Simulation summary

Within r²SCAN, Al$_{10}$Co$_{2}$NiTi in I4/mmm, no. 139 (remark: doubtful: the cell and its end members may not have kept one structure) is found to have an energy of mixing from TiCoAl5 and NiCoAl5 in the P4/mmm structure of 30.20 meV/atom.